{"compound": "4H-SiC", "space_group": "P63mc", "system": "Si on C's site next to vanadium (V, which isn't a vacancy) on Si's site, 4H polytype, charge +2, spin 1/2, on the hexagonal site of C and the hexagonal site of Si, about Cs symmetry, nucleus: V with 4 C at 2.14 to 2.39 Å and 6 Si at 2.17 to 2.64 Å, part of the defect and with the most spin", "method": "DD-PBE0 on HSE06 geometries", "remark": "not checked against measurements", "vanadium-51 quadrupolar coupling CQ [MHz]": -5.28}